Simulation summary

r2SCAN predicts that the (100) surface of SrAg2Se2 [I41/amd] has a surface energy σ of 0.3 J/m².

r2SCAN predicts that the MgHfTa2N4 (101) surface [Pmma, no. 51] has a surface energy σ of 2.4 J/m².

r2SCAN gives the Nb6Mn6ZnGaSi4 (201) surface [C2/m, no. 12] a surface energy σ of 2.1 J/m².

r2SCAN gives the L10 PtHg (201) surface a surface energy σ of 0.9 J/m².

r2SCAN predicts that the Li7Ni2N3 (10-10) surface [P-3m1, no. 164] has a surface energy σ of 0.5 J/m².

r2SCAN gives the (11-20) surface of CaPd6TiSe2S6 [R-3] (remark: perhaps lowered by a distortion) a surface energy σ of 0.6 J/m².

r2SCAN gives the V9Os3Ir2B22 (10-13) surface [P-6m2, no. 187] a surface energy σ of 3.2 J/m².

r2SCAN predicts that the (11-26) surface of Ta3B [R-3c] has a surface energy σ of 2.6 J/m².